First-principles data

According to HSE06+D3(BJ), IFCl2 (space group P-1) has a computed electronic band gap of 2.83 eV.
According to HSEsol, selenium monosulfide (space group P1) (at 3 GPa) has a computed electronic band gap of 1.89 eV.
At the PET-MAD-S 1.6 (machine-learned potential) level, RbTlAg2Te2 (space group P-3m1) shows a C44 of 13.43 GPa, a Poisson's ratio from the Hill-averaged bulk and shear moduli of 0.284, a v_L (polycrystal) of 2.640 km s⁻¹, a S-wave velocity of the polycrystalline material of 1.449 km s⁻¹ and a θ_D from the mean sound velocity of 151.0 K.
According to PBEsol, In3AlP4 (space group R-3m) (+3% uniaxial strain along [0001], other dimensions held) has an E_strain of 6.386 meV atom⁻¹ and a uniaxial normal stress (compression negative) of 3.629 GPa.
At the BEEF-vdW level, MnAg4Sn (space group R3m) shows a net magnetization of 0.00 μB/atom.
At the PBEsol level, Sc5CoGa4 (space group P4/mmm) shows a cell parameter a of 3.202 Å, a unit-cell parameter c of 17.01 Å, a D_calc of 5.359 g/cm^3, a mean distance to the closest neighbouring atom of 2.816 Å, a minimum distance from Ga to its nearest neighbors of 2.853 Å and a maximum first-shell Ga–neighbour separation r_max of 3.538 Å.
At the r2SCAN level, CaCoNi2Ga4 (space group R-3m) (-1.5% biaxial strain in the (10-10) plane) (remark: doubtful: the average over energy may be far from the value at the Fermi level itself, and can even change the other way) shows a DOS within ~0.2 eV of E_F of 0.498 states/eV per atom.
According to HSE06, RbHg2GaTe4 (space group I222) has an E_f of -0.53 eV per atom.
According to HSE06, InSnSb (space group I4mm) (on the lattice of InSnBi) has a DOS within ~0.2 eV of E_F of 0.464 states/eV per atom.
According to HSE06, KNaZn3O4 (space group Cm) (+0.75% biaxial strain in the (001) plane) has a computed lowest direct bandgap of 2.852 eV.
According to PBEsol, Zr3TaV8 (space group R3m) has a DOS within ~0.4 eV of E_F of 1.614 states/eV per atom.
According to HSE06, In3Al3P2As4 (space group P3m1) has an E_f of -0.47 eV per atom.